Compound; Space group; Functional; Remark; ΔH_f [eV/atom]; lab value
CuZnAs; P6_3mc; PET-OMat-S (machine-learned potential); -; -0.05; -
ordered SnS0.5Se0.25Te0.25; R3m; PET-OMat-S (machine-learned potential); -; -0.38; -
PdGeTe4; P2/m; r2SCAN+D3(BJ); -; -0.13; -
HfZrLiCuSn4; Pmm2; r2SCAN; -; -0.32; -
Sc4FeAl3; P4/mmm; r2SCAN; -; -0.37; -
Rb2ReCl6; Fm-3m; r2SCAN; -; -1.59; -
Ir3Co4; Imm2; SevenNet-0 (machine-learned potential); not the ground state; 0.06; -
CaMnF6; R-3; PBEsol; -; -2.94; -
AgHg2GaSe3S; Cm; PET-OMat-S (machine-learned potential); -; -0.32; -
C6H4BrN3; Fdd2; rVV10; -; 0.07; -
NaLiRu2Se6; C2; MACE-MPA-0 (machine-learned potential); -; -0.40; -
Fe3Co4Pd3; P3m1; MACE-MPA-0 (machine-learned potential); -; 0.11; -
BeHgZnS3; Imm2; HSE06; doubtful: it includes the strain energy of another functional's geometry; -0.71; -
L12 NbRu3; Pm-3m; MACE-MPA-0 (machine-learned potential); -; -0.11; -
Zr4ZnSnC2; P-6m2; r2SCAN; -; -0.78; -
MnRh4CuGa2; P4/mmm; LDA; -; -0.40; -
Ti8Ni; I4/mmm; HSE06; doubtful: it includes the strain energy of another functional's geometry; 0.09; -
Mg2TaPt4Si3; P-4m2; PBEsol; -; -0.64; -
CuCoSn4; I422; PET-OMat-S (machine-learned potential); -; -0.01; -
CuZnF5; C2/m; PBEsol; -; -1.65; -
BaBe2MgB2O6F2; P-3; r2SCAN; -; -3.20; -
Pt2CuGa; P4/mmm; mBEEF; -; -0.56; -
CoSn; P2_1/c; PBEsol; -; 0.03; CoSn (P6/mmm): formation enthalpy -7 kcal/mol (298 K)
CuScTe2; I-42d; r2SCAN; -; -0.76; -